Relaxed structures from a DFT study of a Si dangling bond (backed by two Si and one O) near the interface of HfSiO4 on Si(001)

They can include metastable forms and reference structures, such as a clean host or a free molecule. Learned potentials proposed many of the starting structures, and made any amorphous part.

A reaction's end (ClH4Hf19O88Si123, net moment 1 μB), relaxed in HSE06 under constraints:
235
Lattice="10.8885 0 0 0 10.8885 0 -1.2979 0.0441 32.6726" pbc="T T T"
O 1.204 3.951 0.094
O 3.601 6.829 0.095
O 9.255 1.44 0.16
Si 0.251 5.235 0.476
Si 4.829 5.783 0.451
Si 5.63 10.257 0.459
Si 8.111 2.509 0.64
Si 7.433 8.668 0.645
Si 10.353 0.357 0.708
Si 2.554 7.935 0.734
Si 2.281 2.899 0.766
Si 9.331 4.192 1.742
Si 6.488 1.249 1.773
Si 6.456 6.885 1.803
Si 3.85 4.164 1.916
Si 3.847 9.539 1.862
Si 9.191 9.585 1.9
Si 1.046 1.424 2.058
Si 1.108 6.741 2.072
Si 7.895 5.503 3.094
Si 2.476 0.009 3.237
Si 5.2 2.698 3.155
Si 10.564 8.188 3.231
Si 7.859 0.042 3.289
Si 10.584 2.86 3.297
Si 5.13 8.162 3.285
Si 2.513 5.444 3.393
Si 6.572 4.099 4.499
Si 3.817 1.398 4.578
Si 9.231 1.44 4.608
Si 9.198 6.83 4.568
Si 1.09 9.538 4.573
Si 6.505 9.544 4.622
Si 1.088 4.115 4.688
Si 3.83 6.841 4.703
Si 10.625 0.048 5.916
Si 5.228 5.441 5.941
Si 5.154 0.037 5.958
Si 2.454 2.724 5.979
Si 7.885 2.786 5.956
Si 10.584 5.504 5.958
Si 2.432 8.212 5.988
Si 7.87 8.182 5.962
Si 1.088 1.371 7.333
Si 6.526 1.406 7.296
Si 3.833 4.107 7.294
Si 9.25 4.13 7.33
Si 6.541 6.811 7.343
Si 1.061 6.851 7.317
Si 3.799 9.575 7.34
Si 9.26 9.566 7.27
Si 7.898 0.032 8.626
Si 2.453 5.479 8.628
Si 2.445 0.032 8.712
Si -0.272 2.757 8.675
Si 5.179 2.759 8.662
Si 7.905 5.472 8.714
Si -0.286 8.22 8.657
Si 5.165 8.191 8.679
Si 3.836 1.413 10.031
Si 9.232 1.384 10.009
Si 1.119 4.126 10.011
Si 3.78 6.831 10.024
Si 9.268 6.865 10.038
Si 1.068 9.545 10.042
Si 6.559 9.563 10.012
Si 6.526 4.1 10.051
Si -0.301 0.028 11.365
Si 5.208 0.047 11.365
Si 7.87 2.709 11.4
Si 2.495 2.789 11.38
Si -0.234 5.503 11.359
Si 5.151 5.479 11.375
Si 2.426 8.186 11.403
Si 7.904 8.212 11.402
Si 1.103 1.397 12.643
Si 9.27 4.12 12.642
Si 6.494 6.854 12.717
Si 3.832 9.577 12.68
Si 6.526 1.353 12.829
Si 3.845 4.132 12.799
Si 1.086 6.83 12.807
Si 9.245 9.587 12.782
Si 2.463 0.06 13.995
Si -0.236 2.762 13.954
Si 7.859 5.422 13.974
Si -0.296 8.218 14.14
Si 5.175 8.273 14.082
Si 5.176 2.746 14.192
Si 2.492 5.495 14.171
Si 7.885 10.879 14.22
Si 9.353 1.442 15.365
Si 1.095 4.06 15.396
Si 9.117 6.825 15.353
Si 1.185 9.583 15.4
Si 3.715 1.393 15.488
Si 6.629 4.082 15.496
Si 3.891 6.889 15.497
Si 6.53 9.487 15.646
Si -0.474 5.329 16.529
Si -0.011 0.24 16.645
Si 5.624 5.831 16.669
Si 7.297 7.495 16.724
Si 8.346 3.024 16.782
Si 2.771 8.518 16.797
Si 4.923 10.781 16.817
Si 2.11 2.517 16.877
O 9.374 4.251 17.182
O 1.02 1.341 17.387
O 3.859 9.641 17.52
O 0.286 6.221 17.648
Cl 8.256 10.273 17.715
O 5.349 0.808 18.113
H 5.257 5.483 18.064
O 8.074 2.285 18.167
O 2.128 8.163 18.261
O 2.454 3.05 18.367
O 7.653 7.68 18.425
H 7.941 8.679 18.383
Hf 0.601 7.182 19.28
O 3.159 0.646 19.616
Si 4.796 0.992 19.612
O -0.36 0.443 19.796
O 9.908 8.521 19.797
Hf 8.784 1.72 19.925
Hf 1.541 2.109 19.922
Hf 3.206 9.411 19.853
O 9.801 5.868 20.019
O -0.104 3.256 20.131
O 4.149 7.726 20.107
O 5.087 2.44 20.239
O 4.336 5.048 20.269
O 1.937 6.25 20.312
O 1.263 9.236 20.255
O 7.412 0.477 20.39
O 8.341 3.631 20.523
Hf 8.274 7.239 20.468
Si -0.239 9.846 20.466
O 5.176 10.516 20.483
Si 9.739 4.366 20.74
Si 3.5 6.365 20.739
Si 4.236 3.611 21.008
O 2.698 3.165 21.081
O 7.564 8.979 21.262
Si 6.587 10.363 21.479
O 7.046 6.214 21.669
O 1.373 0.944 21.852
O 3.141 9.744 22.039
O -0.608 9.886 22.034
O 9.317 1.626 22.094
O -0.884 4.738 22.308
O 3.585 6.57 22.32
O 9.269 7.34 22.352
O 4.89 3.865 22.509
O 5.712 9.235 22.624
Si 2.641 0.286 22.683
O 6.916 0.513 22.735
O 3.808 1.338 22.915
Si 8.019 1.645 23.123
Si 9.653 6.017 23.24
Hf 7.299 8.004 23.223
Hf -0.193 0.383 23.283
Hf 4.086 8.187 23.326
O 7.342 3.09 23.368
Hf 6.54 4.996 23.362
O 5.711 6.951 23.895
O 2.058 7.987 24.035
O 8.237 5.876 24.053
O 1.828 10.894 24.072
Hf 4.513 2.669 24.201
O 0.011 6.206 24.215
O 8.923 0.998 24.352
O 7.843 9.116 24.68
Si 1.319 6.826 24.909
O -0.247 10.021 24.94
O 5.624 1.318 25.034
O 5.609 4.362 25.169
O 2.41 5.668 25.235
O 3.945 9.205 25.175
O 2.969 3.122 25.337
Hf 1.722 9.448 25.719
Hf 8.859 10.325 25.797
Si 2.502 4.392 26.226
O 0.948 7.697 26.215
Si 5.892 1.096 26.587
Si 4.499 9.269 26.702
O 7.43 0.679 26.91
O 9.812 1.179 26.966
O 1.053 4.278 26.957
O 5.614 8.156 27.069
O 5.052 10.724 27.088
Hf 5.696 4.414 27.23
O 1.188 10.663 27.192
O 5.621 2.489 27.32
O 8.976 9.188 27.415
O 3.577 4.607 27.451
O 3.134 9.122 27.534
O 7.614 4.716 27.742
Si 0.193 0.784 27.828
O 1.111 2.019 28.416
Si 5.778 7.65 28.625
Hf 8.392 1.096 28.678
O 5.172 6.14 28.652
Hf 0.582 4.096 28.8
O 9.554 3.208 28.89
Si 8.461 8.896 28.908
Si 8.633 4.596 28.991
O 7.363 7.692 28.988
O 3.515 0.846 29.078
O -0.937 5.604 29.073
O -0.601 0.3 29.189
O 7.831 10.27 29.471
Si 2.291 1.696 29.593
O 5.246 3.814 29.556
O 4.885 8.561 29.591
Hf 3.667 5.042 29.721
O 1.604 5.715 29.659
Hf 3.338 9.783 29.688
O 7.166 2.08 29.785
O -1.104 8.507 29.831
O 2.395 3.308 29.901
O 1.601 8.791 29.936
O 7.713 4.553 30.332
Si 6.544 3.4 30.437
Hf 0.16 7.018 30.415
O 1.56 0.674 30.624
Hf 0.177 10.103 30.753
O 3.965 5.389 31.604
O 3.85 10.268 31.581
O -0.952 6.101 31.742
O 6.12 3.191 31.971
H 6.565 8.312 31.95
O 0.407 8.423 32.065
O -1.045 10.788 32.071
H 1.68 2.245 32.341

A reaction's end (ClH4Hf19O88Si123, net moment 1 μB), relaxed in HSE06:
235
Lattice="10.8885 0 0 0 10.8885 0 -1.2979 0.0441 32.6726" pbc="T T T"
O 1.209 3.945 0.087
O 3.609 6.824 0.096
O 9.259 1.436 0.158
Si 4.836 5.778 0.445
Si 0.257 5.23 0.468
Si 5.637 10.253 0.454
Si 8.118 2.506 0.639
Si 7.44 8.663 0.636
Si 10.358 0.354 0.707
Si 2.561 7.929 0.733
Si 2.287 2.894 0.757
Si 9.339 4.189 1.736
Si 6.493 1.243 1.766
Si 6.464 6.88 1.796
Si 3.855 4.158 1.907
Si 3.855 9.535 1.857
Si 9.195 9.579 1.893
Si 1.053 1.422 2.053
Si 1.113 6.733 2.066
Si 5.205 2.692 3.145
Si 7.902 5.499 3.085
Si 2.483 0.005 3.226
Si 10.569 8.181 3.22
Si 7.864 0.035 3.28
Si 10.591 2.857 3.289
Si 5.138 8.158 3.277
Si 2.518 5.436 3.385
Si 6.578 4.094 4.485
Si 3.821 1.394 4.569
Si 9.236 1.434 4.592
Si 9.204 6.825 4.559
Si 1.097 9.532 4.557
Si 6.511 9.539 4.614
Si 1.093 4.111 4.68
Si 3.836 6.836 4.689
Si 5.159 0.033 5.947
Si 10.63 0.042 5.894
Si 7.891 2.779 5.94
Si 5.234 5.436 5.923
Si 10.59 5.499 5.949
Si 2.459 2.718 5.969
Si 2.438 8.207 5.972
Si 7.878 8.177 5.952
Si 1.086 1.362 7.313
Si 6.533 1.401 7.281
Si 3.84 4.104 7.277
Si 9.253 4.123 7.315
Si 1.07 6.847 7.303
Si 6.544 6.805 7.325
Si 3.801 9.569 7.325
Si 9.274 9.562 7.253
Si 7.909 0.025 8.604
Si 5.188 2.758 8.642
Si 2.462 5.476 8.612
Si -0.274 8.217 8.642
Si 2.441 0.026 8.691
Si -0.27 2.745 8.656
Si 7.905 5.466 8.694
Si 5.168 8.184 8.661
Si 3.834 1.411 9.994
Si 9.23 1.379 9.995
Si 1.124 4.117 9.98
Si 6.524 4.101 10.038
Si 3.788 6.826 10.015
Si 9.271 6.86 10.008
Si 1.079 9.538 10.037
Si 6.572 9.551 9.982
Si -0.308 0.016 11.346
Si 5.215 0.044 11.307
Si 2.511 2.796 11.349
Si -0.232 5.494 11.316
Si 7.865 2.71 11.383
Si 5.154 5.479 11.376
Si 2.441 8.175 11.402
Si 7.904 8.192 11.379
Si 1.122 1.391 12.586
Si 9.269 4.131 12.61
Si 6.526 6.827 12.73
Si 3.899 9.563 12.653
Si 6.483 1.362 12.783
Si 3.843 4.137 12.799
Si 1.081 6.801 12.775
Si 9.236 9.562 12.757
Si 2.518 0.06 13.906
Si -0.206 2.788 13.877
Si 7.878 5.396 14.008
Si -0.317 8.161 14.101
Si 5.2 8.234 14.093
Si 7.821 10.865 14.133
Si 5.164 2.75 14.197
Si 2.486 5.498 14.172
Si 9.279 1.481 15.179
Si 1.247 9.534 15.232
Si 1.058 4.071 15.386
Si 9.081 6.836 15.399
Si 3.654 1.415 15.461
Si 6.623 4.062 15.533
Si 3.883 6.899 15.522
Si 6.647 9.64 15.879
Si -0.06 0.198 16.286
Si -0.507 5.318 16.551
Si 5.617 5.841 16.68
Si 1.971 2.441 16.837
Si 8.374 2.951 16.768
Si 2.737 8.546 16.801
Si 4.843 10.838 16.815
Si 7.311 7.489 16.892
H 7.458 10.314 16.988
O 0.871 1.223 17.168
O 9.369 4.194 17.186
O 3.798 9.688 17.52
Cl 9.812 9.742 17.49
O 0.282 6.173 17.675
O 5.275 0.87 18.111
O 8.25 2.049 18.088
H 5.202 5.455 18.05
O 2.063 8.204 18.246
O 2.259 2.905 18.356
O 7.656 7.476 18.498
Hf 0.571 7.18 19.293
Si 4.753 1.024 19.625
O 3.126 0.665 19.671
O -0.32 0.45 19.895
O 9.917 8.504 19.941
Hf 3.19 9.434 19.882
Hf 8.83 1.719 19.965
O 9.802 5.873 20.035
Hf 1.507 2.119 20.058
O 4.14 7.747 20.064
O -0.135 3.258 20.197
O 7.493 0.393 20.313
O 5.07 2.466 20.252
O 4.337 5.068 20.263
O 1.941 6.264 20.289
O 1.271 9.231 20.313
Hf 8.234 7.271 20.39
O 8.31 3.629 20.463
O 5.187 10.551 20.468
Si -0.223 9.839 20.564
Si 3.502 6.392 20.719
Si 9.691 4.387 20.753
Si 4.243 3.649 21.031
O 2.699 3.217 21.115
O 7.566 8.98 21.276
Si 6.605 10.363 21.444
O 7.041 6.22 21.696
O 1.38 0.98 21.936
O 9.313 1.654 22.128
O 3.149 9.774 22.062
O -0.583 9.908 22.129
O 9.919 4.732 22.329
O 3.588 6.613 22.295
O 9.255 7.359 22.397
O 4.892 3.898 22.523
O 5.713 9.249 22.613
Si 2.658 0.301 22.741
O 6.904 0.556 22.665
O 3.822 1.36 22.945
Si 8 1.659 23.138
Hf 7.319 8.011 23.21
Si 9.633 6.034 23.259
Hf 4.109 8.201 23.34
Hf -0.189 0.419 23.357
O 7.306 3.093 23.387
Hf 6.549 5.039 23.359
O 5.711 6.966 23.904
O 8.233 5.887 24.104
O 2.069 7.992 24.053
O 1.844 10.901 24.126
Hf 4.569 2.686 24.218
O 0.03 6.181 24.2
O 8.885 0.996 24.372
O 7.833 9.131 24.683
Si 1.323 6.819 24.905
O 5.659 1.304 25.041
O -0.245 10.047 24.99
O 5.615 4.382 25.189
O 2.422 5.668 25.238
O 3.956 9.214 25.188
O 3.006 3.124 25.341
Hf 1.727 9.434 25.747
Hf 8.841 10.319 25.817
Si 2.52 4.391 26.225
O 0.939 7.682 26.217
Si 5.898 1.096 26.6
Si 4.512 9.272 26.71
O 7.432 0.674 26.94
O -1.072 1.174 26.979
O 1.068 4.265 26.952
O 5.631 8.165 27.084
O 5.05 10.73 27.102
Hf 5.706 4.422 27.233
O 1.191 10.635 27.239
O 5.622 2.494 27.321
O 8.967 9.18 27.431
O 3.583 4.611 27.46
O 3.144 9.109 27.541
Si 0.195 0.774 27.842
O 7.623 4.717 27.75
O 1.116 2.013 28.419
Si 5.783 7.653 28.638
Hf 8.398 1.096 28.697
O 5.177 6.144 28.658
Hf 0.591 4.092 28.794
O 9.562 3.209 28.899
Si 8.461 8.895 28.927
Si 8.642 4.598 28.997
O 7.365 7.691 29.015
O 3.526 0.847 29.08
O -0.927 5.605 29.073
O -0.6 0.304 29.207
O 7.837 10.27 29.493
Si 2.299 1.693 29.593
O 5.253 3.816 29.562
O 4.886 8.562 29.602
Hf 3.672 5.04 29.715
O 1.611 5.711 29.656
Hf 3.338 9.783 29.686
O 7.171 2.082 29.8
O -1.098 8.506 29.84
O 2.399 3.305 29.902
O 1.604 8.779 29.94
O 7.723 4.556 30.339
Si 6.55 3.406 30.443
Hf 0.169 7.014 30.408
O 1.572 0.663 30.621
Hf 0.185 10.096 30.756
O 3.972 5.386 31.602
O 3.854 10.267 31.58
O -0.946 6.099 31.738
H 6.571 8.306 31.942
O 6.125 3.197 31.978
O 0.412 8.418 32.069
O -1.034 10.784 32.075
H 1.685 2.236 32.333
